{"formula": "Sr2Ca3Sn4", "sg": "#14", "xc": "r2SCAN", "density of states at the Fermi level [per eV per atom]": 0.78}
{"formula": "Cs3Ce2YSe6", "sg": "#12", "xc": "r2SCAN+rVV10", "electron effective mass [m₀]": 0.81}
{"formula": "EuP5O14", "sg": "#14", "xc": "r2SCAN", "nearest-neighbour P–O distance [Å]": 1.46, "nearest-neighbour Eu–O distance [Å]": 2.35}
{"formula": "Cs2FeMoS4", "sg": "Fddd", "xc": "HSE06", "calculated direct gap E_g^dir [eV]": 1.10}
{"formula": "CaLaNi2Ga4", "sg": "#38", "xc": "r2SCAN", "nearest-neighbour Ni–Ga distance [Å]": 2.45, "nearest-neighbour Ca–Ni distance [Å]": 2.95, "nearest-neighbour La–Ni distance [Å]": 2.97}
{"formula": "Cr4GaC2As", "sg": "#187", "xc": "r2SCAN", "gallium site moment [μ_B]": 0.10, "arsenic site moment [μ_B]": -0.13}
{"formula": "CaLaPt2Ga2", "sg": "#164", "xc": "r2SCAN", "volume-specific absorption cross-section σ_abs/V of a small sphere in H₂O (400–700 nm) [μm²/μm³]": 26, "volume-specific absorption cross-section σ_abs/V of a small sphere in H₂O (700–1350 nm) [μm²/μm³]": 6.7}
{"formula": "KZnNpSe3", "sg": "#63", "xc": "r2SCAN+rVV10 shifted to the HSE06 gap", "refractive index at 589 nm for light polarized along a": 2.96, "real part of the refractive index for E ∥ b at 589 nm": 2.37, "refractive index n_c at 589 nm": 2.62}
{"formula": "ZnGe2F6", "sg": "#15", "xc": "r2SCAN shifted to the HSE06 gap", "refractive index in the long-wavelength limit": 1.65, "ε_∞": 2.74, "optical constant n at 589 nm": 1.68, "birefringence Δn at long wavelengths": 0.057, "birefringence (λ = 589 nm)": 0.068, "Abbe no.": 33}
{"formula": "Tl2HfCl4F2", "sg": "#12", "xc": "HSE06", "calculated direct gap E_g^dir [eV]": 5.23, "calculated SOC-corrected band gap [eV]": 4.90, "calculated direct gap E_g,dir with spin-orbit coupling included [eV]": 5.04}
{"formula": "C5H5NIBr", "sg": "#2", "xc": "HSE06", "calculated electronic band gap [eV]": 2.87}
{"formula": "TlLa5Se8", "sg": "#82", "xc": "r2SCAN+rVV10", "number of 6s electrons per thallium atom in filled states": 1.9, "occupied Tl 6s band center relative to the valence band maximum [eV]": -4.00, "number of 6p electrons per thallium atom in filled states": 1.1, "number of 5d electrons per lanthanum atom in filled states": 1.8, "number of 4f electrons per lanthanum atom in filled states": 0.2, "occupied La 4f band center relative to the valence band maximum [eV]": -1.62}
{"formula": "YbNi2H6", "sg": "#191", "xc": "r2SCAN", "total magnetic moment per atom [μ_B/atom]": 0.00}
{"formula": "ZnGa3", "sg": "#221", "xc": "r2SCAN", "Bader volume averaged over Zn sites [Å^3]": 15.3, "Bader volume averaged over Ga sites [Å^3]": 17.4}
{"formula": "(NH4)2Be2NiF8·6H2O", "sg": "#14", "xc": "r2SCAN+U+rVV10 shifted to the HSE06 gap", "refractive index in the long-wavelength limit": 1.41, "ε_∞": 1.99, "optical constant n at 589 nm": 1.42, "birefringence Δn at long wavelengths": 0.011, "birefringence (λ = 589 nm)": 0.011, "Abbe no.": 95}
{"formula": "MnSn2NbO8", "sg": "#65", "xc": "r2SCAN+U", "D_calc [g/cc]": 6.13}
{"formula": "ScWRu2", "sg": "#123", "xc": "r2SCAN", "frequency of the uppermost Ru NQR line [MHz]": 13.9}
{"formula": "C8H4N2", "sg": "P21/c", "xc": "r2SCAN+rVV10", "Bader volume averaged over C sites [Å^3]": 10.4, "Bader volume averaged over H sites [Å^3]": 5.9, "Bader volume averaged over N sites [Å^3]": 22.3}
{"formula": "V2CrFe", "sg": "#123", "xc": "r2SCAN", "wavelength of the reflectance dip [nm]": 630, "reflectance at the dip minimum [%]": 53}
{"formula": "CsRb2CaCl5", "sg": "Immm", "xc": "r2SCAN+rVV10", "splitting of the top two valence bands [eV]": 0.00}
{"formula": "Cs2LaUS4", "sg": "#10", "xc": "r2SCAN+rVV10", "calculated SOC-corrected band gap [eV]": 0.00}
{"formula": "SrCu11", "sg": "I41/amd", "xc": "r2SCAN", "L*": 83, "a* coordinate in CIELAB color space": 2, "CIE b*": 6, "C*": 6}
{"formula": "C13H14F2N6O2", "sg": "#2", "xc": "r2SCAN+rVV10", "b-axis hole mass m_h,b [m₀]": 2.6, "hole effective mass at 16° from [10−1] [m₀]": 31}
{"formula": "K2TiO2S", "sg": "#15", "xc": "r2SCAN", "number of 3p electrons per potassium atom in filled states": 6.0, "occupied K 3p band center relative to the valence band maximum [eV]": -12.81, "number of 3d electrons per titanium atom in filled states": 2.2, "occupied Ti 3d band center relative to the valence band maximum [eV]": -2.90, "number of 2p electrons per oxygen atom in filled states": 5.0, "occupied O 2p band center relative to the valence band maximum [eV]": -2.55}